DFT results

HfTiSi2 (space group P21/m), (010) surface, 5.5 Å film
functional: GGA-PBEsol
average nearest-neighbor distance: 2.484 Å
film thickness (nucleus to nucleus): 3.934 Å
shortest nearest-neighbor distance: 2.383 Å